DFT results

crystal & symmetry & case & functional & remark & result \\
\hline
oxygen vacancy with 2 incorporated hydrogen atoms near the interface of amorphous Al$_{2}$O$_{3}$ on amorphous InGaZnO$_{4}$ & - & 1.6 Å into the a-InGaZnO$_{4}$ from interface 2 & HSE06 & one site in one model; the passivant doesn't stay bonded at the defect & net spin magnetic moment in charge state +4 0.00 μB \\
Au & #225 & unsupported nanowire of diameter 0.87 nm with its axis along [100], made, longitudinal transport at 300 K, 14 atoms per period & PBEsol + non-self-consistent spin-orbit coupling on rescaled r²SCAN geometries & not checked against measurements; partly reconstructed from the ideal cut & G$_{ball}$ 7.73 G₀; ballistic conductance per unit area 1.03 ×10¹⁵ S/m²; area-normalized ballistic conductance relative to bulk 1.16; σ/σ$_{bulk}$ (same constant τ) 0.891 \\